At the DFT-HSE06 level, CsIBr [Cm, No. 8] shows a bulk modulus of 6 GPa.

At the OFR2 level, a neutral Ag vacancy (site 4 of 4) in Ag9Ga2Sn [P4/mmm] (24-atom cell) (remark: doubtful) shows a density of states within about 0.4 eV of the Fermi level of 0.363 states/eV per atom.

At the DFT-PBEsol level, a (010)-oriented slab of Pd₂YbSi (~10 Å thick, outermost Pd replaced by Au) shows a work function of 4.47 eV.

At the DFT-PBEsol level, the (11-20) facet of Cu₂Ni₃Ru₂ [R-3m, No. 166] (6.5 Å thick film) shows a density of states within about 0.2 eV of the Fermi level of 1.307 states/eV per atom, a spin polarisation near the Fermi level of -46.80 % and a largest spin moment on one atom of 0.777 μB.

According to DFT-PBEsol, MnWO4 [P-1] has a density of states within about 0.4 eV of the Fermi level of 0.302 states/eV per atom, a spin polarisation near the Fermi level of 0.03 % and a largest spin moment on one atom of 3.804 μB. In the lab, MnWO4 (P2/c) shows an ordered moment of 4.42 μB (for Mn).

At the SCAN level, the (110) facet of AuLiS₂ [C2/m, No. 12] (12.6 Å thick film) shows an ionization energy of 5.53 eV.

At the DFT-r2SCAN level, CoSr₃C₃P₃ [P6₃/m, No. 176] shows a mean electron effective mass of 0.57 m_e.

According to DFT-HSE06, GaTi₆C [R-3, No. 148] (remark: doubtful: it includes the strain energy of another functional's geometry) has a formation energy of -0.40 eV/atom.